Simulation summary

With r²SCAN, we obtain for the lanthanum-lanthanum pair (LaAl–LaAl) in α-aluminum(III) oxide [R$\bar{3}$c, rhombohedral] (charge 0, atom: Al with 6 O at 1.83 to 2.12 Å, 4.7 Å from the defect) a ground-state Bader charge of Al of 2.51 e and a defect-induced change in the Bader charge on aluminum of 0.00 e.